Computed values

Calculations on the Cu$_\text{i}$–Ba$_\text{Hf}$ pair in monoclinic HfO$_{2}$ (space group P2$_{1}$/c) (charge -1, atom: Ba with 7 O at 2.36 to 2.62 Å and 1 Cu at 3.00 Å, part of the defect) with r²SCAN yield a ground-state q$_{Bader}$(Ba) of 1.55 e.